[DFT-r2SCAN] substitutional Cu on an Ga site with added H near the amorphous SiO2/amorphous InGaZnO4 interface, a-InGaZnO4 side of interface 1, d = 2.8 Å (remark: one site in one model; one charge is only metastable; the glass itself may hold the carrier; involves a charge at which the stack's own anions bond to each other; a broken-symmetry spin state; not checked against measurements): thermodynamic transition level ε(+3/+2) relative to the valence band maximum of amorphous InGaZnO4 = -0.30 eV
[DFT-HSE06] substitutional Si on an Al site with added H near the amorphous Al2O3/amorphous InGaZnO4 interface, a-Al2O3 side of interface 1, d = 0.9 Å (remark: one site in one model; one charge is only metastable; the passivant doesn't stay bonded at the defect; this method missed its lab check): thermodynamic transition level ε(+2/+1) relative to the valence band maximum of amorphous InGaZnO4 = 5.88 eV, thermodynamic transition level ε(+2/0) relative to the valence band maximum of amorphous InGaZnO4 = 3.68 eV